Compound, Space group, System, Theory, Remark, Result
monoclinic HfO₂, No. 14, "Bᵢ, charge 0, spin 1/2, about C1 symmetry, nucleus: O with 1 B at 1.50 Å and 3 Hf at 2.11 to 2.35 Å, 1.5 Å from the atom with the most spin", HSE06, this charge is never the stable one, isotropic hyperfine parameter a for ¹⁷O -25.7 MHz; ¹⁷O dipolar hyperfine coupling T (A∥ = a_iso + 2T) -10.2 MHz; integrated spin magnetization in the atom's Voronoi volume 0.073 electrons; site-projected net spin of s character (PAW sphere) 0.003 electrons; N_p↑ − N_p↓ in the atom's PAW sphere 0.036 electrons
the reaction Ni(tmeda)Cl2* → Ni(CH3N(CH2)CH2CH2N(CH3)CH3)Cl2* + H* on Ni/Si-terminated NiSi(111) precovered with 2.6 Si per nm², -, "1.54 nm² cell, tmeda: tetramethylethylenediamine", RPBE//rev-vdW-DF2, "may be bound too weakly, as this method favours another spin", transition-state energy referenced to the vapor-phase reactant 1.73 eV
gas-phase ion-pair formation e⁻ + BF3(OMe2) → BF2(OMe2)⁺ + F⁻ + e⁻, -, -, ωB97M-V//ωB97X-D3(BJ), not checked against measurements, reaction threshold energy from thermochemistry at 0 K 8.97 eV
"C_Ru in RuAl(100) (Al-terminated, site depth 1.3 Å)", -, C relaxes off the site, RPBE on rescaled rev-vdW-DF2 geometries, the same calculation in rev-vdW-DF2 missed its lab check on pure metals, "substitution energy of C for Ru (C referenced to gas-phase CH₄ minus 2 H₂, Ru to solid Ru) 4.22 eV; impurity segregation energy, E(this site) − E(same site type 4.3 Å deep) 0.06 eV"
"P-3m1 Pt2Al3(01-12) with 8.0 O atoms per nm², deposited at random and annealed", -, "mean of 2 samples, 151 Å² surface cell", PBEsol with spin–orbit coupling + Boltzmann transport, the same calculation in r2SCAN missed its lab check on pure metals, "surface diffuseness 1 − p (0 = fully specular) 0.847; direction-averaged (ρ − ρ_bulk)·d per surface of a thick film 25.30 μΩ cm nm; excess resistivity × film thickness per surface, thick-film limit, for current flow along [21̄1̄0] 20.20 μΩ cm nm; excess resistivity × film thickness per surface, thick-film limit, for current flow along [011̄1̄] 30.41 μΩ cm nm"
hexagonal AlN (aluminum nitride), No. 186, "tellurium on the nitrogen site at the (101̄0) inversion domain boundary (IDB*), charge +1", PBEsol on r2SCAN geometries, not checked against measurements, "segregation energy at the site closest to the fault plane (negative = bound) 0.133 eV; ΔE_seg (most favorable site near the fault, negative = segregation favored) -0.105 eV"
gas-phase ion-pair formation e⁻ + TeH(tBu) → TeH⁻ + tBu⁺ + e⁻, -, -, ωB97M-V//ωB97X-D3(BJ), not checked against measurements, reaction threshold energy from thermochemistry at 0 K 6.59 eV
zincblende AlN with 8.33% La cation substitution, -, "stress-free, one quasi-random Al44La4N48 cell", r2SCAN+rVV10, -, average volume per cation 22.21 Å³
"monoclinic (P21/c) ZrO2 with La on 6.25% of the cation sites, compensating vacancies on 1.56% of the O sites and uncompensated vacancies on 3.12% of the O sites", -, "stress-free, one quasi-random Zr30La2O61 cell", GGA-PBEsol, not checked against measurements, "min(a_pc, b_pc, c_pc) 5.135 angstrom; intermediate-length cell edge in the pseudocubic setting 5.244 angstrom; max(a_pc, b_pc, c_pc) 5.290 angstrom"
amorphous phosphosilicate with a 1:8 phosphorus-to-silicon atom ratio (represented by Si₃₂P₄O₇₄), -, "one NH3 molecule, at one cell's bottleneck, in a ring of 8 Si, 1 P and 9 O atoms, centred 1.62 Å from the nearest atom of the undisturbed glass, closest contact N to Si 1.88 Å", PBE0-D3(BJ) on r2SCAN+rVV10 geometries, not checked against measurements; the glass is a bond-switching model; a lower path may be missing, "overall permeation barrier along the optimal minimum-energy path (MEP) through the glass, referenced to the isolated gas species 0.36 eV; E_a for diffusion (highest transition state on the easiest route through the glass vs. the most stable site) 1.09 eV"
bare (111) face of copper, -, "reaction Ru(EtCp)2 → Ru(EtCp)* + EtCp* (Ru(EtCp)2 = bis(ethylcyclopentadienyl)ruthenium) at a full inhibitor layer of benzenethiol (bound by PhSH → C6H5S* + ½ H2; 5.4 per nm²), 1.48 nm² cell, gas at 10 Pa", transition-state theory on rev-vdW-DF2//r2SCAN+rVV10, "not checked against measurements; a surface atom is drawn up, over an unknown barrier; from a constrained structure, not a true saddle; with estimated vibrations", "Arrhenius activation energy referenced to the adsorbed state at 250 °C 3.68 eV; log10 k_fwd (k_fwd in s⁻¹, adsorbed reactant) at 250 °C -21.6; log10 of the probability of reaction per gas-surface collision at 250 °C -35.4"
YAG (Y₃Al₅O₁₂), No. 230, Hf(Y), HSE06, "spin-orbit coupling matters here, and is left out; less sure for a partly filled d or f shell; the host's gap may be too narrow; this method missed its lab check", donor level (1+/0) above E_v 5.48 eV; donor level (1+/0) below E_c 0.82 eV
wurtzite Ga₀.₇₅Sc₀.₂₅N doped with 2.08% Gd on the cation sites, -, "stress-free, one quasi-random Ga35Sc12GdN48 cell", r²SCAN, not checked against measurements, a-axis length 3.286 angstrom; c 5.220 angstrom
a-InGaZnO₄ cooled at a rate of 270 × 10¹² K/s, -, "O atom (bonded to 2 In and 1 Ga at 1.82 to 2.18 Å), defect-free, quenched sample 1", LAK on r2SCAN geometries, such values missed their lab check; a learned potential made the glass, ¹⁷O quadrupolar coupling constant C_Q 5.41 MHz
gaseous IrF(CO)⁻, -, "doublet, anion of: carbonylfluoroiridium", ωB97X-D3(BJ), -, Ir-F internuclear distance 2.002 angstrom; Ir-C internuclear distance 1.777 angstrom; angle between the Ir–C and Ir–F bonds 180 degrees
a-SiO₂ on a-InGaZnO₄, -, "O vacancy (charge +2; 1.3 Å into the amorphous InGaZnO4 from the interface; nearest its centre are In at 2.1 Å, O at 2.6 Å and O at 2.8 Å) in a stack", PBEsol on HSE06 geometries, atoms' shifts narrowly missed their lab check; one small model of the interface; includes a wider rearrangement of the stack; atoms move off their sites, "initial-state O 1s binding-energy shift caused by the defect (mean over 2 atoms 3.0 Å from the defect's centre, the highest in value of 3 sorts there) 0.50 eV; defect-induced initial-state Ga 2p core-level shift for one atom 3.2 Å from the defect center 0.58 eV; defect-induced initial-state Zn 2p core-level shift for one atom 3.2 Å from the defect center 0.28 eV; defect-induced ΔE_B(O 1s) (initial state, averaged over 2 atoms 3.4 Å from the defect center, lower of 2 distinct values there) 0.45 eV; defect-induced O 1s BE shift without final-state effects (one atom 3.4 Å from the defect center, higher signed value of the 2 site types there) 0.52 eV; defect-induced Si 2p XPS binding energy shift in the initial-state approximation for the one atom of the lower-valued of 2 types located 3.4 Å from the center of the defect 0.40 eV"
C, Fd-3m, "B on C's site, charge -1, no free-carrier scattering", r2SCAN + T-matrix and Boltzmann transport, this method missed its lab check on dopants that give free carriers, "phonon thermal conductivity at 300 K and a defect density of 1 × 10¹⁷ cm⁻³ 2340 W/(m K); lattice component of the thermal conductivity at 300 K with 1 × 10¹⁸ defects per cm³ 2340 W/(m K); phonon contribution to the thermal conductivity at 300 K with 1 × 10¹⁹ defects per cm³ 2310 W/(m K); lattice contribution to the thermal conductivity at 300 K with 1 × 10²⁰ defects per cm³ 2060 W/(m K); lattice thermal conductivity κ_L (300 K, 1e21 defects/cm³) 1300 W/(m K)"
N on O's site in amorphous In-Ga-Zn oxide (In:Ga:Zn = 2:3:1), -, "at an O site originally bonded to Ga at 1.85 Å, Ga at 2.02 Å, In at 2.09 Å, Fermi level at the conduction band minimum, against ½N2 and ½O2", DD-PBE0, "a learned potential made the glass; not checked against measurements, and a related check on crystals missed; a single hole may be bound too weakly; one site in one model", formation energy in charge state 0 4.59 eV
monoclinic ZrO₂, No. 14, "Ga(Zr)–V(O) complex, charge +1, on the O site with 3 Zr at 2.05 to 2.16 Å, atom: O with 1 Ga at 1.99 Å and 3 Zr at 2.14 to 2.49 Å, 2.0 Å from the defect", r2SCAN ΔSCF, such values missed their lab check, O 1s binding energy shift with respect to the corresponding site in the pristine bulk 0.37 eV; O 1s core-level shift with respect to the site-averaged pristine bulk value 0.60 eV; initial-state O 1s binding-energy shift with respect to the corresponding site in the pristine crystal 0.50 eV; ΔE_B(O 1s) due to final-state effects (vs. the same site in the pristine host) -0.13 eV
amorphous In-Ga-Zn oxide (In:Ga:Zn = 10:1:1), -, "O atom (bonded to 4 In; to 3 In without the defect; 2.52 Å from the defect) at interstitial H (charge -1; as H on metal; nearest metals In at 1.8 Å, In at 1.9 Å, Ga at 3.1 Å, Ga at 3.3 Å and In at 3.3 Å)", r²SCAN, "not checked against measurements; a learned potential made the glass; usually not the lowest form at this charge; includes a lasting rearrangement of the glass; without the cell's charged background, about 0.2 eV higher per unit of positive charge; with the core hole its sign may differ", initial-state chemical shift of the O 1s binding energy from its mean in the defect-free film -0.24 eV; change in the atom's initial-state O 1s binding energy on introducing the defect 0.03 eV
H-terminated Si₀.₅Ge₀.₅(100)-(2×1) (one H per dimer atom), -, "Cl atom (in Cl2HMoO; bonded to Mo; one of 2 alike) of reacted MoO2Cl2 (split into Cl2HMoO (with H from the slab, on Ge) and O (on Si)), coverage 0.82 per nm²", r2SCAN ΔSCF on r2SCAN+rVV10 geometries, "its lab check passed, but had no case like this; one random arrangement of the alloy; other products may be lower; less sure, as electrons probably drifted into a level that the hole pulls down", chlorine 2p3/2 ionisation energy referred to the adsorbate-free surface's vacuum level after calibration against a single measured line 203.80 eV
antimony interstitial in amorphous Al₂O₃, -, mean over cells' lowest sites, PBEsol on r2SCAN geometries, not checked against measurements; a learned potential made the glass; charge or spin leaves the guest in some cells; an electronic state is unsure; inside a band, transition level (4+/3+) above E_v -0.53 eV
adsorbed cyclo[C(C(CH₂)(CH₃))CH(O)CHC(CH₂)CHCH] on the Ru(0001) surface, -, -, optB88-vdW//rev-vdW-DF2, the same calculation in rev-vdW-DF2 missed its lab check, "formation energy referenced to gas-phase CH₄, H₂O and H₂ 7.25 eV"
the gas-phase dissociation TaF3(OH) → TaF2(OH) + F, -, -, PBE0-D3(BJ)//ωB97X-D3(BJ), not checked against measurements, bond cleavage energy at 0 K 5.75 eV